Computed values

With DD-PBE0 on HSE06 geometries, we obtain for a ruthenium-for-silicon substitution in beta-carborundum (3C polytype, charge +1, spin 1/2, about D2d symmetry, nucleus: C with 4 Si at 1.88 to 1.89 Å, 3.63 Å from the atom with the most spin, mean of 4 alike) an isotropic ¹³C hyperfine coupling a of 2.33 MHz, an axial ¹³C hyperfine coupling b (A∥ = a + 2b) of 0.93 MHz and a net spin on the atom (in its Voronoi cell) of 0.005 electrons.